Ge₀.₈₄₃₇₅Si₀.₁₅₆₂₅/Si₀.₅₆₂₅Ge₀.₃₁₂₅Sn₀.₁₂₅ interface on Si₀.₇₅Ge₀.₂₅(001) / HSE06 + SOC / conduction band offset E_c(Si0.5625Ge0.3125Sn0.125) − E_c(Ge0.84375Si0.15625): -0.230 eV / valence band offset E_v(Ge0.84375Si0.15625) − E_v(Si0.5625Ge0.3125Sn0.125): 0.128 eV / calculated band gap of Ge0.84375Si0.15625: 0.673 eV / calculated band gap of Si₀.₅₆₂₅Ge₀.₃₁₂₅Sn₀.₁₂₅: 0.572 eV
a-Al₀.₉Ga₀.₁O₁.₅/GaN interface / r²SCAN with hybrid band edges (remark: a learned potential made the glass) / hole barrier height: 1.30 eV
BaTe₂ (101) grown on Cu₂HgGeS₄ (001) / r²SCAN+rVV10 / ideal work of separation (W_sep): 0.640 J m-2 / minimum atom–atom distance between film and substrate: 2.51 Å / potential step due to the interface dipole: -0.575 eV
LiTa₃O₈ (010) deposited on AlN (10-10) / r²SCAN+rVV10 with HSE06 band edges / valence band offset E_v(LiTa₃O₈) − E_v(AlN): -2.26 eV / conduction band offset E_c(LiTa₃O₈) − E_c(AlN): -3.00 eV
AlF₃ (11-20) deposited on CaS (100) / r²SCAN+rVV10 with HSE06 band edges / valence band offset E_v(AlF₃) − E_v(CaS): -5.89 eV / conduction band offset E_c(AlF₃) − E_c(CaS): 1.46 eV
BiGaO₃ (100) grown on Sr₃SiO₅ (110), coincidence cell 2 / r²SCAN+rVV10 / ideal work of separation (W_sep): 1.38 J m-2 / minimum atom–atom distance between film and substrate: 2.04 Å / potential step due to the interface dipole: 1.03 eV
Cc Cu2GeS3(010) on F-43m TiNiSn(110), fit 2 / r²SCAN+rVV10 / ideal work of separation (W_sep): 2.13 J m-2 / minimum atom–atom distance between film and substrate: 2.21 Å / potential step due to the interface dipole: 0.680 eV
orthorhombic BaTiO₃ (100) grown on WS₂ (0001) / r²SCAN+rVV10 / ideal work of separation (W_sep): 0.554 J m-2 / minimum atom–atom distance between film and substrate: 3.44 Å